{"compound": "Li2TiN2", "space_group": "P-3m1", "method": "DFT-HSE06", "theoretical Eg [eV]": 1.90}
{"compound": "KNaYScSe4", "space_group": "P2/m", "method": "DFT-r2SCAN", "theoretical direct gap Eg,dir [eV]": 1.912}
{"compound": "Mg2HgZn2Se5", "space_group": "R3m", "method": "HSEsol", "theoretical Eg [eV]": 1.37}
{"compound": "YNi2Ge", "space_group": "R-3m", "method": "DFT-r2SCAN", "theoretical Eg [eV]": 0.00}
{"compound": "ZnGeP2", "space_group": "Pna21", "method": "DFT-PBEsol", "theoretical direct gap Eg,dir [eV]": 1.075, "experiment": "ZnGeP2 (I-42d): smallest direct gap 2.39 eV (300 K, reflectance spectra)"}
{"compound": "PtCuAg2", "space_group": "P4mm", "method": "DFT-PBEsol", "remark": "without LO-TO splitting", "highest Γ-point phonon frequency [cm⁻¹]": 220}
{"compound": "ScAlF6", "space_group": "R-3", "method": "DFT-r2SCAN", "AlF3–ScF3 mixing energy (R-3c endmembers as reference) [meV per atom]": -5.225}
{"compound": "Hf6PtAl2", "space_group": "P-62m", "system": "at p = 8 GPa", "method": "OFR2", "DOS near EF (about ±0.2 eV) [states/eV per atom]": 0.785}
{"compound": "Mg3SnS4", "space_group": "P4/mmm", "system": "strained +1.8% in shear between [100] and [001]", "method": "CHGNet 0.3.0 (machine-learned potential)", "elastic strain energy [meV per atom]": -0.005, "tangential stress [GPa]": 0.098}
{"compound": "Cu2Al3", "space_group": "I4/mmm", "method": "DFT (LDA)", "DOS near EF (about ±0.2 eV) [states/eV per atom]": 0.337}
{"compound": "anti-ThCr2Si2-type La2BiO2", "method": "DFT (LDA)", "V/N [Å³/atom]": 22.3}
{"compound": "NaLi2BiCl6", "space_group": "R3", "method": "PET-OMat-S (machine-learned potential)", "ΔHf [eV per atom]": -1.65}
{"compound": "Ta2NbWCu2", "space_group": "Cmmm", "method": "HSE12s", "theoretical Eg [eV]": 0.00}
{"compound": "Pd9In2Sn", "space_group": "P-3m1", "method": "PET-OMat-S (machine-learned potential)", "V/N [Å³/atom]": 16.5}
{"compound": "YScSi", "space_group": "P4/nmm", "method": "mBEEF", "V/N [Å³/atom]": 23.0}
{"compound": "LaAuSn", "space_group": "P63mc", "system": "(0001) plane strained biaxially by +2%, remaining dimensions unchanged", "method": "DFT-r2SCAN", "average nearest-neighbor distance [Å]": 2.989, "shortest Sn nearest-neighbour distance [Å]": 2.878, "longest center-to-vertex distance in the Sn coordination polyhedron [Å]": 2.878}